First-principles data

formula & space group & theory & weighted surface energy ⟨γ⟩ from the Wulff construction (slabs optimised with an ML potential, not with DFT) [J/m²] & Wulff area fraction of the main facet family from slabs relaxed with a machine-learning potential but not with DFT [%] & flatness of the Wulff polyhedron based on surface slabs relaxed only with a machine-learned force field & elongation of the Wulff construction from slabs optimized with a machine learning interatomic potential but not with DFT & equilibrium morphology sphericity (slabs optimised by ML potential, not by DFT) \\
\hline
orthorhombic Cs₄MgIn₂As₄ & Pccm & a learned potential, on slabs that it relaxed and DFT didn't & 0.17 & 50 & 1.45 & 3.22 & 0.69 \\
tetragonal Ir₃AsP & I4/mmm & a learned potential, on slabs that it relaxed and DFT didn't & 0.81 & 69 & 4.75 & 1 & 0.65 \\
cubic MgCuP & F4̄3m & a learned potential, on slabs that it relaxed and DFT didn't & 0.97 & 58 & 1 & 1 & 0.94 \\
cubic Ba₂ZnMoO₆ & Fm3̄m & a learned potential, on slabs that it relaxed and DFT didn't & 1.08 & 70 & 1 & 1 & 0.95 \\
gadolinium aluminum garnet (Gd₃Al₅O₁₂) & - & a learned potential, on slabs that it relaxed and DFT didn't & 2.01 & 61 & 1 & 1 & 0.96 \\
tetragonal LaPd₅Si & P4/mmm & a learned potential, on slabs that it relaxed and DFT didn't & 1.71 & 33 & 1 & 1.01 & 0.97 \\
tetragonal CaFe₄B₄ & P4₂/n & a learned potential, on slabs that it relaxed and DFT didn't & 2.48 & 22 & 1 & 1.36 & 0.95 \\
tetragonal LiCuMgSiSe₄ & I4̄ & a learned potential, on slabs that it relaxed and DFT didn't & 0.61 & 37 & 1.15 & 1 & 0.96 \\
tetragonal NaGaSi₂Te₆ & I4/mcm & a learned potential, on slabs that it relaxed and DFT didn't & 0.25 & 34 & 1 & 3.15 & 0.81 \\
RbY3(CN2)5 & Pnna & a learned potential, on slabs that it relaxed and DFT didn't & 0.77 & 44 & 1.17 & 1.67 & 0.88 \\
cubic Zr₂V₂O & Fd3̄m & a learned potential, on slabs that it relaxed and DFT didn't & 2.29 & 34 & 1 & 1 & 0.97 \\
orthorhombic Ba₂SiO₄ & - & a learned potential, on slabs that it relaxed and DFT didn't & 0.91 & 24 & 1.12 & 1.01 & 0.95 \\
rhombohedral LaAlO3 & R-3c & a learned potential, on slabs that it relaxed and DFT didn't & 1.81 & 24 & 1.01 & 1 & 0.96 \\
Sc3BiN & Cmcm & a learned potential, on slabs that it relaxed and DFT didn't & 1.09 & 44 & 1.75 & 1.01 & 0.86 \\
Bi6Nb5Se16 & Cm & a learned potential, on slabs that it relaxed and DFT didn't & 0.70 & 30 & 1.67 & 1.06 & 0.91 \\
tetragonal CsIr₂Si₂ & I4/mmm & a learned potential, on slabs that it relaxed and DFT didn't & 0.90 & 52 & 2.78 & 1 & 0.80 \\
hexagonal Zr₃O & P6₂22 & a learned potential, on slabs that it relaxed and DFT didn't & 2.04 & 33 & 1 & 1.03 & 0.96 \\
tetragonal CuAlP₄ & P4₁ & a learned potential, on slabs that it relaxed and DFT didn't & 1.13 & 23 & 1 & 1.03 & 0.97 \\
tetragonal Nd₃Zn₂Cl₂ & I4/mmm & a learned potential, on slabs that it relaxed and DFT didn't & 0.56 & 60 & 3.18 & 1 & 0.75 \\
cubic Zr₄Co₂N & Fd3̄m & a learned potential, on slabs that it relaxed and DFT didn't & 2.41 & 24 & 1 & 1 & 0.99 \\
inverse trirutile Cr₂WO₆ & - & a learned potential, on slabs that it relaxed and DFT didn't & 1.66 & 36 & 1 & 1.3 & 0.94 \\
Fe2Te & P63/mcm & a learned potential, on slabs that it relaxed and DFT didn't & 0.65 & 72 & 1 & 1.94 & 0.86 \\
tetragonal Sn & P4₃2₁2 & a learned potential, on slabs that it relaxed and DFT didn't & 0.69 & 45 & 1.17 & 1 & 0.95 \\
monoclinic Na₂SrGeSb₂(PO₄)₆ & C2/c & a learned potential, on slabs that it relaxed and DFT didn't & 0.81 & 40 & 1.99 & 1.21 & 0.80 \\